{"formula": "pristine rutile SnO₂(110)", "case": "surface Sn atom (bonded to 5 O, and to F of the adsorbate; 1.5 Å below the adsorbate-free surface's top heavy atom) beside reacted MoF6 (split into F5Mo (on O and Sn) and F (on Sn)), at a coverage of 0.78/nm²", "xc": "r2SCAN ΔSCF on r2SCAN+rVV10 geometries", "remark": "its lab check passed, but had no case like this; other products may be lower", "Sn 3d5/2 BE shift from the substrate line (initial-state part only) [eV]": 0.51}